Computed values

When a freestanding HfO2 membrane with (101) faces and 3 cation layers, derived from the polar oIII polymorph (Pca2_1) (bulk P ∥ c, clean slab, +/− faces set by P as cut) is calculated with HSE06 on r²SCAN+rVV10 geometries (remark: not checked against measurements; the film left that phase as it relaxed, and what it became depends on the search), the surface excess energy per unit area relative to the parent crystal, averaged over both sides is 1.572 J/m2, the energy measured from that of the bulk P21/c monoclinic structure is 1262.8 meV per cation and the vacuum level difference between the polar faces (positive minus negative) is 0.00 eV.
We ran r²SCAN on r²SCAN+rVV10 geometries on a freestanding ZrO2 membrane with (011) faces and 8 cation layers, derived from the polar oIII polymorph (Pca2_1) (polar axis c, with 1 × (O added as a peroxide) on each face per 38 Å² cell, faces named by its polarization as cut) (remark: not checked against measurements; the film left that phase as it relaxed, and what it became depends on the search) and found that its slab energy in excess of the bulk crystal and free O2 at 0 K, divided by the total area of both surfaces is 1.379 J/m2, its energy above the monoclinic bulk (space group P21/c), with O2 referenced to the free molecule at 0 K is 457.0 meV per cation and its vacuum level difference between the polar faces (positive minus negative) is -0.01 eV.
When a free-standing (101) film of 8 cation layers cut from polar orthorhombic (Pca21) Hf0.5Zr0.5O2 (polar axis c, Hf and Zr in alternate planes, with 2 × (O replaced by 2 F) on each face per 37 Å² cell) is calculated with r²SCAN on r²SCAN+rVV10 geometries (remark: not checked against measurements; includes the effect of the field from its faces' net charge; it may have no barrier to the lower form; only metastable), the slab excess energy over the bulk crystal and isolated HF and H2O at 0 K, divided by the combined area of both faces is -0.343 J/m2, the formation energy relative to bulk monoclinic P21/c and gas-phase HF and H2O at 0 K is -43.7 meV per cation and the ΔE per O → 2 F exchange vs. the bare slab (HF in, H2O out, negative if favorable) is -2.634 eV.
We ran r²SCAN+rVV10 on a free-standing (100) film of 2 cation layers cut from body-centred tetragonal (P42/mnm) AlN (clean slab, indexed to a 5.3 × 5.3 × 3.1 Å bulk cell) (remark: not checked against measurements; the film left that phase as it relaxed, and what it became depends on the search) and found that its surface excess energy per unit area relative to the parent crystal, averaged over both sides is 1.612 J/m2, its E − E_bulk(wurtzite, P63mc) is 893.4 meV per cation and its absolute vacuum-level difference between the two surfaces is 0.00 eV.
When a free-standing (0001) film of 4 cation layers cut from hexagonal (P-3m1) La2O3 (indexed using lattice parameters 3.9, 3.9 and 6.1 Å, 2×2 simulation cell, 3 H2O per 53 Å² added to each of the two surfaces) is calculated with PBEsol on r²SCAN+rVV10 geometries (remark: not checked against measurements; the film left that phase as it relaxed, and what it became depends on the search; the phase may yet survive in DFT), the slab energy in excess of the bulk crystal and free H2O at 0 K, divided by the total area of both surfaces is -0.413 J/m2 and the energy relative to the bulk hexagonal (P-3m1) phase and free H2O at 0 K is -172.2 meV per cation.